DFT results

SnCs2H2F4 [C2/m, no. 12] | r2SCAN+rVV10 | quadrupole splitting of ¹¹⁹Sn: 3.58 mm/s